First-principles data

RbPtPb [C2/m]
functional: r2SCAN meta-GGA
absorption cross section per unit volume of a small sphere in water from 400 to 700 nm: 24 μm²/μm³
absorption cross section per unit volume of a small sphere in water from 700 to 1350 nm: 6.6 μm²/μm³

CaPaTaS₆ [P3̄1c]
functional: r²SCAN+rVV10
Ta–S nearest-neighbor distance: 2.44 angstrom
Pa–S nearest-neighbor distance: 2.63 angstrom
Ca–S nearest-neighbor distance: 2.84 angstrom